compound; case; functional; remark; result
H2O2 on PF3-precovered Ir(111) (2.9 PF3/nm²); 1.03 nm² cell; optB88-vdW//rev-vdW-DF2; the same calculation in rev-vdW-DF2 missed its lab check on clean surfaces; "adsorption energy (negative if bound) -0.73 eV; change in adsorption energy from the clean surface (positive if weaker) -0.06 eV"
HCl adsorbed on Si-terminated IrSi(011) (axes b < a < c) precovered with 5.1 OH per nm²; 1.57 nm² cell; r²SCAN+rVV10//rev-vdW-DF2; the same calculation in rev-vdW-DF2 missed its lab check on clean surfaces; "adsorption energy (negative if bound) -0.50 eV; change in adsorption energy from the clean surface (positive if weaker) -0.11 eV"
SiMe3(NHSiMe3) adsorbed on Si(111), with one Cl on each top Si atom; coverage 0.87 per nm², intact; ωB97M-V//r²SCAN+rVV10; not checked against measurements; adsorption energy (negative if bound) -0.53 eV
N2O adsorbed on bare AlN(10-10); coverage 1.08 per nm², intact; rev-vdW-DF2//r²SCAN+rVV10; not checked against measurements; adsorption energy (negative if bound) -1.64 eV
SiCl4/Si-terminated NiSi2(111) with an Cl precoverage of 8.7 nm⁻²; 1.15 nm² cell; optB88-vdW//rev-vdW-DF2; "the same calculation in rev-vdW-DF2 missed its lab check on clean surfaces; the surface itself rearranges"; "adsorption energy (negative if bound) -0.48 eV; change in adsorption energy from the clean surface (positive if weaker) 0.03 eV"
C2H4 on the 2×1 Ge(100) surface, each dimer half OH- and half H-terminated, with the OH ends all on one side of the row; coverage 0.78 per nm², intact; rev-vdW-DF2//r²SCAN+rVV10; "not checked against measurements; at best metastable, as a reacted form is lower in r2SCAN+rVV10"; adsorption energy (negative if bound) -0.31 eV
aniline adsorbed on bare amorphous Al2O3; coverage 0.90 per nm², intact; r²SCAN+rVV10; "not checked against measurements; one small patch, and a learned potential made the glass"; adsorption energy (negative if bound) -1.80 eV
SiF3N(CH3)2* on Si-terminated Mo5Si3(110); -; optB88-vdW//rev-vdW-DF2; the same calculation in rev-vdW-DF2 missed its lab check; "adsorption energy (negative if bound) -0.59 eV; formation energy (against CH4(g), NH3(g), SiH4(g), HF(g) and H2(g)) -3.37 eV"
Ni(iPr-dad)2 adsorbed on Ni/Si-terminated NiSi(111) precovered with 2.6 H per nm²; 1.54 nm² cell, iPr-dad: 1,4-diisopropyl-1,4-diazabutadiene; RPBE//rev-vdW-DF2; the same calculation in rev-vdW-DF2 missed its lab check on clean surfaces; adsorption energy (negative if bound) 0.55 eV
Rh(EtCp)(chd) adsorbed on Rh(111) precovered with 5.7 NH per nm²; 1.57 nm² cell, chd: 1,3-cyclohexadiene; RPBE//rev-vdW-DF2; the same calculation in rev-vdW-DF2 missed its lab check on clean surfaces; adsorption energy (negative if bound) 0.42 eV
Si-terminated CoSi2(111) with 9.0 Cl per nm² preadsorbed plus a further adsorbed Cl atom; 1.12 nm² cell; RPBE//rev-vdW-DF2; "the same calculation in rev-vdW-DF2 missed its lab check on clean surfaces; the surface itself rearranges; the layer rearranges into a higher form than its reference, and a lower one may exist; may include a further rebuilding of the surface"; "adsorption energy (negative if bound) -1.73 eV; change in adsorption energy from the clean surface (positive if weaker) 1.02 eV"
atomic N adsorbed on 4H-SiC(000-1), with one H on each top C atom; coverage 1.02 per nm²; r²SCAN+rVV10; "not checked against measurements; a bond of the surface opens"; "adsorption energy (negative if bound) -2.15 eV; adsorption energy (against half a free N2 molecule) 2.65 eV"
TiI4(ads) on bare monoclinic-phase ZrO2(-111); coverage 0.75 per nm², intact; rev-vdW-DF2//r²SCAN+rVV10; "not checked against measurements; at best metastable, as a reacted form is lower in r2SCAN+rVV10"; adsorption energy (negative if bound) -2.70 eV
SOCl2(ads) on bare monoclinic-phase HfO2(-111); coverage 0.76 per nm², intact; RPBE-D3//r²SCAN+rVV10; "not checked against measurements; partly dissociated, with a bond stretched by over 18%; at best metastable, as a reacted form is lower in r2SCAN+rVV10"; adsorption energy (negative if bound) -1.28 eV
MoO2Cl2 adsorbed on GaN(0001), F-terminated at θ = 3/4 with respect to top Ga; coverage 0.95 per nm², intact; HSE06-D3//r²SCAN+rVV10; "not checked against measurements; the slab has an unscreened polarization field; a bond of the surface opens"; adsorption energy (negative if bound) -2.23 eV
Al(CH3)3 on Mo(110) with 5.3 preadsorbed I atoms per nm²; 1.12 nm² cell; rev-vdW-DF2; this method missed its lab check on clean surfaces; adsorption energy (negative if bound) -0.47 eV
CO adsorbed on TiN(111), with a full layer of F in the places of the next N; coverage 1.08 per nm², intact; RPBE; "not checked against measurements; an idealized termination; a bond of the surface opens"; adsorption energy (negative if bound) 1.13 eV
Ti(NMe2)4 adsorbed on hydroxylated β-Ga2O3(010), with 5.8 terminal OH and 5.8 bridging OH per nm²; coverage 0.73 per nm², intact; r²SCAN+rVV10; "not checked against measurements; partly dissociated, with a bond stretched by over 18%; at best metastable, as a reacted form is lower in r2SCAN+rVV10"; adsorption energy (negative if bound) -1.34 eV
SiH3OCH3 adsorbate on the Si termination of HfSi(210) (axis convention b < c < a); -; RPBE//rev-vdW-DF2; the same calculation in rev-vdW-DF2 missed its lab check; "adsorption energy (negative if bound) -0.74 eV; formation energy (against CH4(g), H2O(g), SiH4(g) and H2(g)) 0.04 eV"
Ru(acac)3 adsorbed on Ru(0001) precovered with 5.0 CH3 per nm²; 1.59 nm² cell, acac: acetylacetonate; rev-vdW-DF2; this method missed its lab check on clean surfaces; "adsorption energy (negative if bound) -1.15 eV; change in adsorption energy from the clean surface (positive if weaker) 2.00 eV"
SiCl4 on tetragonal MoSi2(112), Si-terminated, precovered with CO (8.1 nm⁻²); 1.24 nm² cell; RPBE//rev-vdW-DF2; "the same calculation in rev-vdW-DF2 missed its lab check on clean surfaces; the surface itself rearranges; the layer rearranges into a lower form than its reference; an adsorbed state may be short-lived; the layer has a lower arrangement that the search missed; may include a further rebuilding of the surface"; "adsorption energy (negative if bound) 0.31 eV; change in adsorption energy from the clean surface (positive if weaker) 0.08 eV"
Si(OEt)4 adsorbed on hydroxylated wurtzite ZnO(0001), with 5.6 bridging OH per nm²; coverage 0.92 per nm², intact; RPBE-D3//r²SCAN+rVV10; "not checked against measurements; the slab has an unscreened polarization field; a bond of the surface opens"; adsorption energy (negative if bound) -2.02 eV
AsH3 adsorbed on bare Cu(100); coverage 0.99 per nm², intact; vdW-DF2; the same calculation in r2SCAN+rVV10 missed its lab check; adsorption energy (negative if bound) -0.35 eV
AlHCl2* on Al/Ru-terminated RuAl(110); -; RPBE//rev-vdW-DF2; "the same calculation in rev-vdW-DF2 missed its lab check; some starts fell apart, so it may be short-lived"; "adsorption energy (negative if bound) -2.13 eV; formation energy (against Al(s), HCl(g) and H2(g)) -3.76 eV"